Task: estimate the PBE+D3(BJ) result for a neutral missing H atom (v<sub>H</sub>) in HAlO<sub>2</sub> (space group Cmc2<sub>1</sub>, No. 36) (under +0.8% of biaxial strain in the (010) plane, 32-atom cell).
Answer: mean outward NN displacement Δr around the defect 0.079 angstrom and largest host-atom relaxation distance 0.140 angstrom

Q: What does rev-vdW-DF2 give for a neutral missing Se atom (v<sub>Se</sub>) (site 2 of 3) in W<sub>2</sub>Mo<sub>2</sub>Se<sub>3</sub>Te<sub>5</sub> (space group P3m1, No. 156) (36-atom cell)?
A: The mean outward NN displacement Δr around the defect is -0.029 angstrom and the largest host-atom relaxation distance is 0.039 angstrom.

Q: What does DFT-PBEsol give for a neutral missing Te atom (v<sub>Te</sub>) (site 2 of 4) in Cd<sub>3</sub>SeTe<sub>2</sub> (space group P3m1, No. 156) (36-atom cell)?
A: The mean outward NN displacement Δr around the defect is -0.434 angstrom and the largest host-atom relaxation distance is 0.887 angstrom.

Task: estimate the DFT-r2SCAN result for a neutral missing Ti atom (v<sub>Ti</sub>) in C54 TiGe<sub>2</sub> (space group Fddd, No. 70) (36-atom cell).
Answer: mean outward NN displacement Δr around the defect -0.045 angstrom and largest host-atom relaxation distance 0.131 angstrom

Task: estimate the DFT-r2SCAN result for a neutral Si vacancy in Ta3NbC3Si (space group Immm) (32-atom cell).
Answer: mean outward NN displacement Δr around the defect -0.118 angstrom and largest host-atom relaxation distance 0.154 angstrom

Q: What does DFT-PBE give for a neutral Se-on-S antisite in Al2SeS (space group Pmn21) (32-atom cell)?
A: The mean outward NN displacement Δr around the defect is 0.085 angstrom and the largest host-atom relaxation distance is 0.106 angstrom.

Q: What does DFT-PBEsol give for a neutral missing Co atom (v<sub>Co</sub>) (6-fold site) in iron cobalt oxide Fe<sub>3</sub>Co<sub>3</sub>O<sub>8</sub> (space group R-3m, No. 166) (28-atom cell)?
A: The mean outward NN displacement Δr around the defect is 0.191 angstrom and the largest host-atom relaxation distance is 0.198 angstrom.

Q: What does DFT-PBEsol give for a neutral missing Si atom (v<sub>Si</sub>) (site 1 of 3) in ordered Si<sub>1.5</sub>Ge<sub>1.5</sub>N<sub>4</sub> (space group Pm, No. 6) (28-atom cell)?
A: The mean outward NN displacement Δr around the defect is 0.056 angstrom and the largest host-atom relaxation distance is 0.241 angstrom.

Task: estimate the DFT-r2SCAN result for a neutral missing Cd atom (v<sub>Cd</sub>) in pseudocubic CdIn<sub>2</sub>Se<sub>4</sub> (28-atom cell).
Answer: mean outward NN displacement Δr around the defect -0.523 angstrom and largest host-atom relaxation distance 0.708 angstrom

Task: estimate the DFT-PBEsol result for a neutral Ga vacancy in GaAl3As4 (space group P1) (32-atom cell).
Answer: mean outward NN displacement Δr around the defect -0.242 angstrom and largest host-atom relaxation distance 0.267 angstrom

Task: estimate the DFT (LDA) result for a neutral missing Ga atom (v<sub>Ga</sub>) (site 2 of 2) in ordered In<sub>0.25</sub>Ga<sub>0.75</sub>As (space group P-4m2, No. 115) (32-atom cell).
Answer: mean outward NN displacement Δr around the defect -0.285 angstrom and largest host-atom relaxation distance 0.297 angstrom

Q: What does DFT-PBEsol give for a neutral missing N atom (Va<sub>N</sub>) (next to 3 Mo and 3 V) in vanadium molybdenum nitride VMo<sub>3</sub>N<sub>4</sub> (space group P-3m1, No. 164) (32-atom cell)?
A: The mean outward NN displacement Δr around the defect is 0.036 angstrom and the largest host-atom relaxation distance is 0.073 angstrom.